Lu3YC2F4 (Cm) | LC-ωPBE | calculated smallest direct gap: 6.606 eV